{"compound": "Ca2Mg2Zn", "space_group": "C2/c", "method": "r²SCAN", "density of states at the Fermi level [per eV per atom]": 0.67}
{"compound": "CuCoSe₆", "space_group": "P1̄", "method": "r²SCAN", "heat of formation [eV atom⁻¹]": -0.10}
{"compound": "C₈H₈Cl₂O₆", "space_group": "P2₁/c", "method": "r²SCAN+rVV10", "distance between the nearest hydrogen and oxygen atoms [angstrom]": 0.97, "distance between the nearest carbon and hydrogen atoms [angstrom]": 1.08, "distance between the nearest carbon and oxygen atoms [angstrom]": 1.23, "shortest C–C distance [angstrom]": 1.39, "distance between the nearest carbon and chlorine atoms [angstrom]": 1.73}
{"compound": "MoCrP", "space_group": "P6̄2m", "method": "r²SCAN", "remark": "metallic, and in good metals electrons carry most of the heat", "Pugh's ratio B/G": 2.44, "longitudinal acoustic velocity [km s⁻¹]": 6.49, "S-wave velocity VS [km s⁻¹]": 3.34, "average sound velocity [km s⁻¹]": 3.74, "TD [K]": 473, "minimal lattice thermal conductivity (k_min) [W/m-K]": 1.3}
{"compound": "Cs₃Rb₄NaI₈", "space_group": "R3̄m", "method": "r²SCAN+rVV10", "atomic volume [Å³ per atom]": 49.9}
{"compound": "CuCoF₅", "space_group": "C2/c", "method": "r²SCAN+U", "C11 [GPa]": 143, "C12 [GPa]": -15.0, "C13 [GPa]": 24.2, "C22 [GPa]": 162, "C23 [GPa]": -28.2, "C33 [GPa]": 77.7}
{"compound": "NiPt2Zn", "space_group": "Cmmm", "method": "r²SCAN", "elastic shear modulus [GPa]": 83.6, "E-modulus [GPa]": 222, "Poisson's ratio ν": 0.33, "volumetric mass density [g cm⁻³]": 15.7, "bulk modulus of elasticity [GPa]": 213, "universal elastic anisotropy (AU)": 0.87}
{"compound": "In₂ZrS₃", "space_group": "P2₁/m", "method": "r²SCAN+rVV10", "pressure coefficient of the band gap dE_g/dP [meV/GPa]": -201, "theoretical dE_g/d ln V [eV]": 4.69, "bulk modulus of elasticity [GPa]": 23.3}
{"compound": "YScMg₄Zn₂", "space_group": "P4̄m2", "method": "r²SCAN", "bulk resistivity times mean free path along the axis where the product is largest [×10⁻¹⁶ Ω m²]": 15.3}
{"compound": "Y₂Pt₅Ga₄", "space_group": "Fmmm", "method": "r²SCAN", "Bader partial charge averaged over Y sites [e]": 1.86, "Bader partial charge averaged over Pt sites [e]": -1.11, "Bader partial charge averaged over Ga sites [e]": 0.45}
{"compound": "copper molybdate", "space_group": "P2₁/c", "method": "r²SCAN", "net magnetic moment μ [Bohr magnetons per atom]": 0.00}
{"compound": "Ba₂MgAg₄Al₃", "space_group": "P4̄m2", "method": "r²SCAN", "bulk resistivity times mean free path along the axis where the product is largest [×10⁻¹⁶ Ω m²]": 21.7}
{"compound": "CeAuGeH", "space_group": "P4/nmm", "method": "r²SCAN", "density of states at the Fermi level with spin-orbit coupling [per eV per atom]": 0.64}
{"compound": "C₈H₁₁FN₆O₇", "space_group": "Cc", "method": "r²SCAN+rVV10 shifted to the HSE06 gap", "photon energy hν at the 1 per micron onset of direct absorption [eV]": 3.63, "theoretical absorption onset relative to the band gap [eV]": 0.09, "photon energy hν at the 10 per micron onset of direct absorption [eV]": 4.18, "direct contribution to the absorption coefficient at 589 nm [per μm]": 0.00, "ideal solar cell efficiency for a 0.5 μm thick absorber with direct absorption only [%]": 0.4}
{"compound": "LaAl₁₂O₁₉", "space_group": "P6₃mc", "method": "r²SCAN", "net magnetic moment μ [Bohr magnetons per atom]": 0.02}
{"compound": "Pt₉CuIn₂", "space_group": "P4/mmm", "method": "r²SCAN", "density of states at the Fermi level with spin-orbit coupling [per eV per atom]": 1.00}